Calculated properties

According to perturbation theory (r2SCAN), Y2TeS2 (Immm) has an ion-clamped dielectric constant passed to AMSET of 6.2.
According to perturbation theory (r2SCAN), Bi3Al4As (P-43m) (temperature: 900, bands: hse06, carriers: electrons, doping: 19) has an ion-clamped dielectric constant passed to AMSET of 13.2.
According to perturbation theory (r2SCAN), ordered Cd0.75Zn0.25S (P-43m) has an ion-clamped dielectric constant passed to AMSET of 5.5.
At the perturbation theory (r2SCAN) level, Zn4P6S18 (C2/m) shows an ion-clamped dielectric constant passed to AMSET of 4.9.
According to perturbation theory (r2SCAN), Bi3AsTe6 (R3m) has an ion-clamped dielectric constant passed to AMSET of 29.5.
According to perturbation theory (r2SCAN), MgHgTe2 (I-42d) (temperature: 600, bands: hse06, carriers: electrons, doping: 19) has an ion-clamped dielectric constant passed to AMSET of 7.6.
At the perturbation theory (r2SCAN) level, Ba3(AsO4)2 (tribarium diarsenate) (R-3m) shows an ion-clamped dielectric constant passed to AMSET of 3.3.
According to perturbation theory (r2SCAN), nadorite (PbSbO2Cl) has an ion-clamped dielectric constant passed to AMSET of 5.3.
At the perturbation theory (r2SCAN) level, Na2ZnS2 (Ibam) shows an ion-clamped dielectric constant passed to AMSET of 4.0.
At the perturbation theory (r2SCAN) level, AgLuSe2 (P2_12_12_1) shows an ion-clamped dielectric constant passed to AMSET of 7.7.
At the perturbation theory (r2SCAN) level, SnHgRb2Te4 (I-42m) shows an ion-clamped dielectric constant passed to AMSET of 7.5.
According to perturbation theory (r2SCAN), alpha-gallium sesquioxide (R-3c) has an ion-clamped dielectric constant passed to AMSET of 4.0.
At the perturbation theory (r2SCAN) level, beta-silver gallate (temperature: 300, bands: hse06, carriers: holes, doping: 19) shows an ion-clamped dielectric constant passed to AMSET of 4.8.
According to perturbation theory (r2SCAN), HgBeTe2 (I-42d) (temperature: 600, bands: hse06, carriers: electrons, doping: 19) has an ion-clamped dielectric constant passed to AMSET of 9.5.
At the perturbation theory (r2SCAN) level, Sn2SiTe6 (C2/c) (temperature: 600, bands: hse06, carriers: holes, doping: 19) shows an ion-clamped dielectric constant passed to AMSET of 11.0.
According to perturbation theory (r2SCAN), perovskite CaZrS3 (Pnma) has an ion-clamped dielectric constant passed to AMSET of 8.2.